DFT results

gaseous PtCl, name: platinum monochloride; ωB97X-D3(BJ); d(Pt–Cl): 2.212 Å
PO* on Ni/Si-terminated NiSi(111); rev-vdW-DF2; Bader charge on the adsorbate (net): -1.32 e; work function shift on adsorption at 1 adsorbate per 1.16 nm²: 0.13 eV; upper end of the adsorbate's harmonic vibrational spectrum: 666 cm-1